r²SCAN gives W substituting for Cu at the (211) twin boundary in θ-CuAl2 (solute on the Cu site 0.9 Å away from the interface plane, boundary area of 0.74 nm² per solute atom) (remark: not checked against measurements) a ΔE_seg from a substitutional site in bulk CuAl2 (negative = attractive) of -0.43 eV.